Simulation summary

Pd2Ge3(001) surface (space group Pnma, #62), 9.5 Å thin film
functional: optPBE-vdW
density of electronic states g(E) within roughly 0.2 eV on either side of the Fermi level: 0.353 states/eV per atom

IrRh3(110) surface (space group Pmmm, #47), 8.8 Å thin film
functional: DFT-LDA
remark: doubtful
density of electronic states g(E) within roughly 0.2 eV on either side of the Fermi level: 1.416 states/eV per atom

YAgSn, (10-10) film, ca. 8 Å thick, outermost silver exchanged for gold
functional: r²SCAN
density of electronic states g(E) within roughly 0.2 eV on either side of the Fermi level: 0.526 states/eV per atom

Sc3CuAl2(101) surface (space group P4/mmm, #123), 6.1 Å thin film
functional: GGA-PBEsol
density of electronic states g(E) within roughly 0.2 eV on either side of the Fermi level: 0.872 states/eV per atom

Ru2Si (space group C2/m, #12)
functional: r2SCAN+rVV10
density of electronic states g(E) within roughly 0.2 eV on either side of the Fermi level: 0.624 states/eV per atom

LaAu2ZnAl2(11-20) surface (space group P-3m1, #164), 4.4 Å thin film
functional: WC
density of electronic states g(E) within roughly 0.2 eV on either side of the Fermi level: 0.719 states/eV per atom

IrAg2Zn8(001) surface (space group Immm, #71), 5.7 Å thin film
functional: DFT-LDA
density of electronic states g(E) within roughly 0.2 eV on either side of the Fermi level: 0.301 states/eV per atom

NbCo2Al3(110) surface (space group P4/mmm, #123), 4.0 Å thin film
functional: HSE
density of electronic states g(E) within roughly 0.2 eV on either side of the Fermi level: 0.365 states/eV per atom

SrIrCuZn (space group R3m)
functional: GGA-PBEsol
density of electronic states g(E) within roughly 0.2 eV on either side of the Fermi level: 0.449 states/eV per atom
average electron speed at the Fermi level: 4.755 10⁵ m/s
arithmetic mean of the Voigt and Reuss shear moduli: 30.19 GPa
Young's modulus (Voigt–Reuss–Hill average): 79.43 GPa
C11: 174.2 GPa
C12: 80.73 GPa

Au3Cu2In(010) surface (space group Cmmm, #65), 19.4 Å thin film
functional: WC
density of electronic states g(E) within roughly 0.2 eV on either side of the Fermi level: 0.310 states/eV per atom

Ca2AgGaN(001) surface (space group P2_1/m, #11), 14.7 Å thin film
functional: r²SCAN
density of electronic states g(E) within roughly 0.2 eV on either side of the Fermi level: 0.321 states/eV per atom

TaPd3, (10-10) film, ~14 Å thick ({10-10} of the parent hexagonal lattice)
functional: rMS-RPBEl
density of electronic states g(E) within roughly 0.2 eV on either side of the Fermi level: 0.587 states/eV per atom

BaPt2Zn2(100) surface (space group I4/mmm, #139), 4.3 Å thin film
functional: HSE12s
density of electronic states g(E) within roughly 0.2 eV on either side of the Fermi level: 0.442 states/eV per atom

Mo2Rh2Pt5(100) surface (space group C2/m, #12), 4.1 Å thin film
functional: HSE
density of electronic states g(E) within roughly 0.2 eV on either side of the Fermi level: 0.825 states/eV per atom

Nb5WMn4 (space group P4/mmm), (101) surface, 12.0 Å film
functional: HSE
density of electronic states g(E) within roughly 0.2 eV on either side of the Fermi level: 0.385 states/eV per atom
electron spin polarization in an energy window around E_F: -2.97 %
largest local magnetic moment (spin contribution): 4.224 μ_B

Cs2Rh2NiS4, (110) film, about 8 Å thick (on the ordered crystal's own axes), with Te for the outermost S
functional: GGA-PBEsol
density of electronic states g(E) within roughly 0.2 eV on either side of the Fermi level: 0.842 states/eV per atom
largest local magnetic moment (spin contribution): 0.465 μ_B

Mg5Sb (space group Cmmm, #65)
functional: r²SCAN
density of electronic states g(E) within roughly 0.2 eV on either side of the Fermi level: 0.378 states/eV per atom

TiNb4(100) surface (space group C2/m, #12), 20.2 Å thin film
functional: HSE
density of electronic states g(E) within roughly 0.2 eV on either side of the Fermi level: 0.990 states/eV per atom

CrAl12(001) surface (space group Im-3, #204), 11.2 Å thin film
functional: HSE
density of electronic states g(E) within roughly 0.2 eV on either side of the Fermi level: 0.278 states/eV per atom

Ni3C(11-20) surface (space group P6_322, #182), 11.3 Å thin film
functional: GAM
density of electronic states g(E) within roughly 0.2 eV on either side of the Fermi level: 0.661 states/eV per atom

Pd2In(001) surface (space group Pnma, #62), 16.5 Å thin film
functional: GGA-PBEsol
density of electronic states g(E) within roughly 0.2 eV on either side of the Fermi level: 0.400 states/eV per atom

CoAg3Zn4 (space group P4/mmm, #123)
functional: r²SCAN
density of electronic states g(E) within roughly 0.2 eV on either side of the Fermi level: 0.282 states/eV per atom

MgPd6Ga8, (10-11) film, ca. 12 Å thick, in the ordered crystal's own setting, outermost Ga sites occupied by In
functional: r²SCAN
density of electronic states g(E) within roughly 0.2 eV on either side of the Fermi level: 0.284 states/eV per atom

In4AlAs3Sb2 (space group R3m, #160)
functional: GGA-PBEsol
density of electronic states g(E) within roughly 0.2 eV on either side of the Fermi level: 0.040 states/eV per atom